| compound | system | functional | remark | result |
|---|---|---|---|---|
| bilayer of H-MoSTe (S-Mo-Te from the bottom) on H-MoSTe (Te-Mo-S from the bottom) in AbA BcB stacking | stacking listed bottom to top, anions in uppercase | rev-vdW-DF2 with spin-orbit coupling | not checked against measurements | calculated energy band gap 0.23 eV |
| zinc blende AlN with Ca on 12.5% of the cation sites and compensating vacancies on 4.17% of the N sites | stress-free, one quasi-random Al42Ca6N46 cell | HSE06 on r²SCAN+rVV10 geometries | this method missed its lab check | calculated energy band gap (counting any defect levels) 1.98 eV |
| Ba,Mo-codoped polar orthorhombic ZrO2 (Pca2₁) with 3.12% Ba and 3.12% Mo on the cation sites | stress-free, single Zr30BaMoO64 special quasirandom structure, collective polarization reversal through the nonpolar tetragonal intermediate | HSE06 on r²SCAN+rVV10 geometries | - | calculated energy band gap (at the transition state) 3.41 eV |
| polar orthorhombic HfO2 (space group 29) with cation-site Sc at 12.5% and compensating O vacancies on 3.12% of the O sublattice | (001) film, 0% epitaxial strain, one Hf28Sc4O62 SQS supercell | HSE06 on r²SCAN+rVV10 geometries | not checked against measurements | calculated energy band gap (counting any defect levels) 5.44 eV |